Calculated properties

Al(acac)(CH3) on the Ru(10-15) surface, acac: acetylacetonate
functional: rev-vdW-DF2
remark: some starts fell apart, so it may be short-lived
longest carbon-oxygen bond length in the adsorbate: 1.42 angstrom

Ti(CH3CH(CH3)OH)(CH3CH(CH3)O)N adsorbed on N/Ti-terminated TiN(100)
functional: rev-vdW-DF2
longest carbon-oxygen bond length in the adsorbate: 1.47 angstrom
Ti–N bond distance in the adsorbate: 1.74 angstrom